DFT results

monoclinic BaSrCa₂Zn₄Si₄ in C2/m, No. 12
functional: LDA
formation energy per atom: -0.5 eV per atom

orthorhombic TaNb₃W₂Mo₆ in Immm, No. 71, at 12 GPa
functional: LAK
calculated electronic band gap: 0.0 eV

Nb2C in P-3m1
functional: TM
calculated electronic band gap: 0.0 eV
measured: NbC0.5 (alloy, orthorhombic): band gap = 0 eV (a metal, no gap)

L10 CoPt in P4/mmm, No. 123, (001) biaxial strain, ε = +3%
functional: PBEsol+DMFT
maximum PM-phase persistent d-shell moment: 1.414 μ_B
largest unscreened (instantaneous) d-shell local moment: 1.849 μ_B
quasiparticle mass renormalization: 3.330

tetragonal ZnGaAlS₄ in I4̄, No. 82, at 1 GPa
functional: optB88-vdW
hole conductivity effective mass (directional harmonic mean): 0.743 m₀

scheelite SrWO₄, ε_[110] = +3%, uniaxial
functional: PET-OMat-S (machine-learned potential)
strain energy per atom: 3.026 meV atom⁻¹
uniaxial stress (tension positive): 2.079 GPa

rhombohedral ZnAlSbSe in R3m, No. 160
functional: AFQMC
cohesive energy E_c: 3.156 eV per atom

Na2UF6 in P321
functional: GAM
calculated electronic band gap: 0.3 eV